DFT results

## ordered Ta0.5Nb0.5C (P4/nmm, #129)
MACE-MPA-0 (machine-learned potential) results
remark: without LO-TO splitting
highest optical phonon frequency at Γ: 606 cm⁻¹